NaFe$_3$(SO$_4$)$_2$(OH)$_6$ (C2, #5) | r²SCAN+U shifted to the HSE06 gap | refractive index at 589 nm (at 21° from a): 1.75 | refractive index at 589 nm (at 52° from c): 1.82 | refractive index at 589 nm (along b): 1.83; vs experiment: NaFe3(SO4)2(OH)6 (natrojarosite, R-3m): refractive index = 1.832 (at 589 nm, in the basal plane)
ordered CuI$_{0.5}$Cl$_{0.5}$ (I$\bar{4}$2d, #122) | r2SCAN | mean Bader charge (Cu): 0.51 e | mean Bader charge (I): -0.37 e | mean Bader charge (Cl): -0.65 e
Y$_2$ZrSe$_5$ (Cmcm, #63) | r²SCAN+rVV10 | mean Bader basin volume (Y): 15.3 Å³ | mean Bader basin volume (Zr): 14.1 Å³ | mean Bader basin volume (Se): 38.1 Å³
Ti$_2$NbB$_6$ (P6/mmm, #191) | r2SCAN | absorption of a small sphere in water (400 to 700 nm): 15 μm²/μm³ | absorption of a small sphere in water (700 to 1350 nm): 6.1 μm²/μm³